Calculated properties

formula & space group & case & method & ¹⁴N isotropic hyperfine coupling constant [MHz] & dipolar hyperfine coupling T of ¹⁴N (A∥ = A$_{iso}$ + 2T) [MHz] & ¹⁴N nuclear quadrupole coupling constant [MHz] & EFG asymmetry (V$_{xx}$ − V$_{yy}$)/V$_{zz}$ & atomic spin population (Voronoi partitioning) [electrons] & PAW-sphere s spin population of the atom [electrons] \\
\hline
beta-Si3N4 & P63/m & Zn on Si's site, charge -1, spin 1/2, about Cs symmetry, nucleus: N with 3 Si at 1.72 to 1.74 Å, 2.77 Å from the atom with the most spin, mean of 2 alike & hybrid DFT (HSE06) & 0.99 & 1.24 & -2.32 & 0.11 & 0.018 & 0.001 \\